First-principles data

formula & space group & method & result \\
\hline
Al1 B4 N3 P2 & #160 & DFT (PBEsol) & Voigt–Reuss–Hill shear modulus 145.3 GPa; Hill Young's modulus E$_{H}$ 356.5 GPa; elastic modulus C$_{11}$ 390.4 GPa; elastic modulus C$_{12}$ 153.4 GPa; elastic modulus C$_{13}$ 78.09 GPa; elastic modulus C$_{33}$ 563.5 GPa \\
ZnSnBi2 & R3m & PET-MAD-S 1.6 (machine-learned potential) & Voigt–Reuss–Hill shear modulus 16.73 GPa; Hill Young's modulus E$_{H}$ 43.47 GPa; elastic modulus C$_{11}$ 67.55 GPa; elastic modulus C$_{12}$ 27.40 GPa; elastic modulus C$_{13}$ 19.62 GPa; elastic modulus C$_{33}$ 58.62 GPa \\
Cl4 In1 Mg1 Tl1 & #8 & PET-OMat-S (machine-learned potential) & Voigt–Reuss–Hill shear modulus 6.11 GPa; Hill Young's modulus E$_{H}$ 15.09 GPa; highest Γ-point phonon frequency of the simulation cell 277.7 cm⁻¹; MgTl$_{2}$Cl$_{4}$–MgIn$_{2}$Cl$_{4}$ mixing energy (C2/m endmembers as reference) 1.797 meV/atom; ν (Hill average) 0.235; longitudinal sound speed in the polycrystalline material 2.097 km s⁻¹ \\
CdAlBiTe & R3m & DFT (PBEsol) & Voigt–Reuss–Hill shear modulus 18.32 GPa; Hill Young's modulus E$_{H}$ 47.98 GPa; elastic modulus C$_{11}$ 69.21 GPa; elastic modulus C$_{12}$ 29.56 GPa; elastic modulus C$_{13}$ 25.49 GPa; elastic modulus C$_{33}$ 78.44 GPa \\
Ag3 K3 Sb2 & #166 & PET-MAD-S 1.6 (machine-learned potential) & Voigt–Reuss–Hill shear modulus 9.31 GPa; Hill Young's modulus E$_{H}$ 24.11 GPa; elastic modulus C$_{11}$ 32.54 GPa; elastic modulus C$_{12}$ 10.96 GPa; elastic modulus C$_{13}$ 12.72 GPa; elastic modulus C$_{33}$ 39.54 GPa \\
Al1 B1 Te4 Zn1 & #82 & SevenNet-0 (machine-learned potential) & Voigt–Reuss–Hill shear modulus 12.74 GPa; Hill Young's modulus E$_{H}$ 33.69 GPa; elastic modulus C$_{11}$ 43.47 GPa; elastic modulus C$_{12}$ 22.65 GPa; elastic modulus C$_{13}$ 27.00 GPa; elastic modulus C$_{33}$ 44.14 GPa \\
F6 Sr1 W1 & #149 & DFT (PBEsol) & Voigt–Reuss–Hill shear modulus 9.81 GPa; Hill Young's modulus E$_{H}$ 26.31 GPa; elastic modulus C$_{11}$ 29.77 GPa; elastic modulus C$_{12}$ 20.65 GPa; elastic modulus C$_{13}$ 28.31 GPa; elastic modulus C$_{33}$ 60.18 GPa \\
Sc2InAlN4 & P3m1 & PET-OMAD-S (machine-learned potential) & Voigt–Reuss–Hill shear modulus 46.43 GPa; Hill Young's modulus E$_{H}$ 125.9 GPa; elastic modulus C$_{11}$ 226.3 GPa; elastic modulus C$_{12}$ 117.0 GPa; elastic modulus C$_{13}$ 121.2 GPa; elastic modulus C$_{33}$ 158.5 GPa \\
Co5 Fe4 & #139 & EAM (force field) & Voigt–Reuss–Hill shear modulus 42.93 GPa; Hill Young's modulus E$_{H}$ 117.5 GPa; elastic modulus C$_{11}$ 257.7 GPa; elastic modulus C$_{12}$ 50.16 GPa; elastic modulus C$_{13}$ 137.8 GPa; elastic modulus C$_{33}$ 171.2 GPa \\
MgBeSe2 & Cm & PET-OMAD-S (machine-learned potential) & Voigt–Reuss–Hill shear modulus 26.72 GPa; Hill Young's modulus E$_{H}$ 69.58 GPa; ν (Hill average) 0.302; longitudinal sound speed in the polycrystalline material 5.001 km s⁻¹; transverse acoustic velocity v$_{T}$ in polycrystalline form 2.663 km s⁻¹; elastic Debye temperature θ$_{D}$ 320.7 K \\
Ag1 Ca2 Sn1 & #225 & PET-OMAD-S (machine-learned potential) & Voigt–Reuss–Hill shear modulus 15.42 GPa; Hill Young's modulus E$_{H}$ 41.12 GPa; elastic modulus C$_{11}$ 46.53 GPa; elastic modulus C$_{12}$ 38.38 GPa; elastic modulus C$_{44}$ 34.29 GPa; ν (Hill average) 0.333 \\
ordered Hf$_{0.5}$Ti$_{0.5}$SnC$_{2}$ & #156 & PET-MAD-S 1.6+D3(BJ) (machine-learned potential) & Voigt–Reuss–Hill shear modulus 61.35 GPa; Hill Young's modulus E$_{H}$ 162.3 GPa; elastic modulus C$_{11}$ 259.8 GPa; elastic modulus C$_{12}$ 119.3 GPa; elastic modulus C$_{13}$ 91.08 GPa; elastic modulus C$_{33}$ 251.1 GPa \\
AlIn3O4Cl4 & Fmm2 & SevenNet-0+D3(BJ) (machine-learned potential) & Voigt–Reuss–Hill shear modulus 19.96 GPa; Hill Young's modulus E$_{H}$ 49.68 GPa; highest Γ-point phonon frequency of the simulation cell 622.9 cm⁻¹; InOCl–AlOCl mixing energy (Pmmn endmembers as reference) 28.05 meV/atom; ν (Hill average) 0.244 \\
K1 Rb1 Se2 Zn1 & #46 & DFT (PBEsol) & Voigt–Reuss–Hill shear modulus 9.97 GPa; Hill Young's modulus E$_{H}$ 26.07 GPa; highest Γ-point phonon frequency of the simulation cell 222.0 cm⁻¹; K$_{2}$ZnSe$_{2}$–Rb$_{2}$ZnSe$_{2}$ mixing energy (Ibam endmembers as reference) 3.332 meV/atom; ν (Hill average) 0.307; longitudinal sound speed in the polycrystalline material 3.054 km s⁻¹ \\
Ba2GaO3Cl & P4/nmm & MACE-MPA-0 (machine-learned potential) & Voigt–Reuss–Hill shear modulus 35.38 GPa; Hill Young's modulus E$_{H}$ 89.39 GPa; elastic modulus C$_{11}$ 108.3 GPa; elastic modulus C$_{12}$ 68.58 GPa; elastic modulus C$_{13}$ 35.98 GPa; elastic modulus C$_{33}$ 84.48 GPa \\
Cd5 Mg1 S2 Te4 & #156 & PET-OMAD-S (machine-learned potential) & Voigt–Reuss–Hill shear modulus 13.78 GPa; Hill Young's modulus E$_{H}$ 37.37 GPa; elastic modulus C$_{11}$ 61.24 GPa; elastic modulus C$_{12}$ 34.97 GPa; elastic modulus C$_{13}$ 30.99 GPa; elastic modulus C$_{33}$ 72.84 GPa \\
LaSc3S4 & Pm-3m & SevenNet-0 (machine-learned potential) & Voigt–Reuss–Hill shear modulus 30.63 GPa; Hill Young's modulus E$_{H}$ 83.04 GPa; highest Γ-point phonon frequency of the simulation cell 316.7 cm⁻¹; ScS–LaS mixing energy (Fm$\bar{3}$m endmembers as reference) 109.4 meV/atom; ν (Hill average) 0.356; longitudinal sound speed in the polycrystalline material 5.742 km s⁻¹ \\
Hf1 Se6 Ti1 Zr1 & #149 & rVV10 & Voigt–Reuss–Hill shear modulus 22.44 GPa; Hill Young's modulus E$_{H}$ 55.78 GPa; elastic modulus C$_{11}$ 107.0 GPa; elastic modulus C$_{12}$ 25.19 GPa; elastic modulus C$_{13}$ 13.05 GPa; elastic modulus C$_{33}$ 43.41 GPa \\
Hf1 Mn3 P2 & #107 & MACE-MPA-0 (machine-learned potential) & Voigt–Reuss–Hill shear modulus 64.98 GPa; Hill Young's modulus E$_{H}$ 169.8 GPa; elastic modulus C$_{11}$ 212.8 GPa; elastic modulus C$_{12}$ 129.1 GPa; elastic modulus C$_{13}$ 103.7 GPa; elastic modulus C$_{33}$ 218.0 GPa \\
ordered In$_{0.375}$Ga$_{0.625}$Sb & #156 & PET-OMat-S (machine-learned potential) & Voigt–Reuss–Hill shear modulus 21.58 GPa; Hill Young's modulus E$_{H}$ 54.78 GPa; elastic modulus C$_{11}$ 69.25 GPa; elastic modulus C$_{12}$ 28.16 GPa; elastic modulus C$_{13}$ 19.45 GPa; elastic modulus C$_{33}$ 83.73 GPa \\
ordered AlP$_{0.75}$As$_{0.25}$ & #115 & GFN1-xTB (tight binding) & Voigt–Reuss–Hill shear modulus 35.47 GPa; Hill Young's modulus E$_{H}$ 90.94 GPa; elastic modulus C$_{11}$ 124.9 GPa; elastic modulus C$_{12}$ 29.96 GPa; elastic modulus C$_{13}$ 53.96 GPa; elastic modulus C$_{33}$ 100.3 GPa \\
S1 Sn6 Te5 & #12 & MACE-MPA-0 (machine-learned potential) & Voigt–Reuss–Hill shear modulus 19.92 GPa; Hill Young's modulus E$_{H}$ 51.14 GPa; ν (Hill average) 0.284; longitudinal sound speed in the polycrystalline material 3.291 km s⁻¹; transverse acoustic velocity v$_{T}$ in polycrystalline form 1.808 km s⁻¹; elastic Debye temperature θ$_{D}$ 190.2 K \\
ordered Mg$_{0.25}$Zn$_{0.75}$Se$_{0.75}$Te$_{0.25}$ & #8 & MACE-MPA-0 (machine-learned potential) & Voigt–Reuss–Hill shear modulus 19.96 GPa; Hill Young's modulus E$_{H}$ 52.49 GPa; highest Γ-point phonon frequency of the simulation cell 274.6 cm⁻¹; Zn$_{4}$Se$_{3}$Te–Mg$_{4}$Se$_{3}$Te mixing energy (Cm endmembers as reference) 8.051 meV/atom; ν (Hill average) 0.315; longitudinal sound speed in the polycrystalline material 3.988 km s⁻¹ \\
ordered InP$_{0.5}$As$_{0.5}$ & #166 & PET-OMat-S (machine-learned potential) & Voigt–Reuss–Hill shear modulus 26.31 GPa; Hill Young's modulus E$_{H}$ 66.62 GPa; elastic modulus C$_{11}$ 84.22 GPa; elastic modulus C$_{12}$ 30.56 GPa; elastic modulus C$_{13}$ 23.26 GPa; elastic modulus C$_{33}$ 105.8 GPa \\